Simulation summary

orthorhombic As1 Ho1 Se1 (Pnma, No. 62) / r2SCAN / sunlight absorbed by an opaque piece: 55 % / daylight through a 10 nm film: 36 % / width of hyperbolic range: 0.00 eV / mean interband ε2 from 800 to 2500 nm: 19
monoclinic Br3 N1 P2 Sr6 (C2/m, No. 12) / r2SCAN+rVV10 / formation energy: -1.71 eV/atom
tetragonal Ge1 Hf1 Ru4 Zn2 (P4/mmm, No. 123) / r2SCAN / bulk modulus: 212 GPa
orthorhombic Ce1 Li1 S4 Y1 (Imma, No. 74) / r2SCAN+rVV10 / nearest neighbours (Li–S): 2.55 Å / nearest neighbours (Ce–S): 2.70 Å / nearest neighbours (Y–S): 2.73 Å
triclinic Ac1 F8 H2 Hg1 (P-1, No. 2) / r2SCAN / electron mass (at 8° from [110]): 8.8 m_e / electron mass (at 12° from [1−10]): 43 m_e
triclinic Ba1 O14 P4 Rh2 (P-1, No. 2) / r2SCAN / shear modulus: 52.5 GPa / Young's modulus: 124 GPa / Poisson ratio: 0.18 / density: 4.13 g/cm³ / hydrostatic bulk modulus: 62.0 GPa / universal anisotropy index: 1.2
tetragonal Cu2 P2 Si1 (I-42d, No. 122) / r2SCAN / elastic constant (C11): 206 GPa / elastic constant (C12): 51.8 GPa / elastic constant (C13): 80.3 GPa / elastic constant (C33): 168 GPa / elastic constant (C44): 49.4 GPa / elastic constant (C66): 37.4 GPa
orthorhombic As1 Ge1 Pd2 (Pmc21, No. 26) / r2SCAN / colour CIELAB (L*): 79 / colour CIELAB (a*): 0.00 / colour CIELAB (b*): 3 / colour CIELAB (C*): 3